According to r2SCAN, Hf8B3C5 (space group I4/mmm) has a density of 12.18 g/cm³, a mean distance to the nearest neighbour of 2.335 Å, a lattice constant a of 6.643 Å, a lattice constant c of 9.397 Å, a mean distance from C to its 6 nearest neighbours of 2.342 Å and a mean distance from B to its 6 nearest neighbours of 2.360 Å.

According to r2SCAN, PdPt3Sn8 (space group Pm-3m) has a density of 9.945 g/cm³, a mean distance to the nearest neighbour of 2.812 Å, a lattice constant a of 6.495 Å, a mean distance from Pt to its 8 nearest neighbours of 2.813 Å and a mean distance from Pd to its 8 nearest neighbours of 2.811 Å.